First-principles data

orthorhombic CsBa2GdSe4 (space group Cmcm) / r2SCAN+rVV10 / formation energy -2.07 eV atom⁻¹
monoclinic Rb2Si2O5 (rubidium disilicate) (space group P21/c) / r2SCAN+rVV10 / formation energy -2.75 eV atom⁻¹ [experimental value: Rb2Si2O5 (phase not stated): formation enthalpy = -589.3 kcal/mol (298 K)]
hexagonal TmCuSi (space group P63/mmc) / GGA-PBE / formation energy -0.67 eV atom⁻¹
orthorhombic CaEu(CO3)2 (space group Pmn21) / r²SCAN / formation energy -2.41 eV atom⁻¹